First-principles data

[HSE06] baddeleyite-type HfO2, Sr–Cu complex (Sr_Hf–Cu_i), charge 0, spin 1/2, about C1 symmetry, nucleus: O with 1 Cu at 1.93 Å and 3 Hf at 2.12 to 2.21 Å, 1.93 Å from the atom with the most spin: ¹⁷O A_iso = -40.9 MHz, ¹⁷O anisotropic hfi parameter (A∥ − a)/2 = -16.4 MHz, site spin magnetisation (Voronoi-cell integration) = 0.090 electrons, net s-electron spin within the atom's projector augmented-wave sphere = 0.005 electrons, atomic p spin population ρ_p (PAW sphere) = 0.077 electrons